Simulation summary

Formula, Symmetry, System, Functional, Remark, Result
"SiO2(101) (α-cristobalite, 4.9 single SiOH/nm²)", -, "reaction O-[C3H9Si]* + Ru(EtCp)2 → O-Ru(EtCp)* + [C3H9Si]EtCp (Ru(EtCp)2 = bis(ethylcyclopentadienyl)ruthenium) at a full inhibitor layer of (dimethylamino)trimethylsilane (bound by SiMe3(NMe2) + H* → SiC3H9* + C2H7N; 2.5 per nm²), less one molecule per cell,, 1.63 nm² cell, gas at 10 Pa", transition-state theory on HSE06-D3(BJ)//r²SCAN+rVV10, "not checked against measurements; a higher saddle may lie on the way; from a constrained structure, not a true saddle; the separated products may be too high; with estimated vibrations", "base-10 logarithm of the per-site net rate in s⁻¹ at 150 °C, assuming no competing reactions -40.3; base-10 logarithm of the per-site net rate in s⁻¹ at 250 °C, assuming no competing reactions -33.2; base-10 logarithm of the per-site net rate in s⁻¹ at 350 °C, assuming no competing reactions -28.4"
amorphous InGaZnO4 of low density (5.53 g/cm³), -, "Ga atom (bonded to 4 O at 1.83 to 1.87 Å), defect-free, quenched sample 1", HSE06 on r²SCAN geometries, such values missed their lab check; a learned potential made the glass, ⁷¹Ga NMR quadrupolar coupling parameter C_Q -13.0 MHz
monoclinic HfO2, P21/c, "Ba on Hf's site, net spin 1 μB at charge -1 and 0 μB at charge -2", DFT (r2SCAN), one charge is never the lowest (negative U); this method missed its lab check, (2-/-) charge transition level above the VBM 0.89 eV; (2-/-) charge transition level below the CBM 3.70 eV
"lone Ru adatom at an A step (square microfacet) of Ru(0001), with Al at every third step-edge site", -, -, DFT (PBEsol), the added element's arrangement is assumed, step-foot site energy referenced to the terrace -1.237 eV